Calculated properties

hexagonal SnAlCr4C2 in P-6m2, no. 187 by DFT (PBEsol) -> volume 12 Å³ per atom